the silver aluminum indium oxide Ag₂AlInO₄ in #162 was studied in DFT (PBE) (remark: doubtful: it includes the strain energy of another functional's geometry), where its excess enthalpy over a mechanical mixture of P63/mmc AgInO₂ and P63/mmc AgAlO₂ equals 42.36 meV atom⁻¹.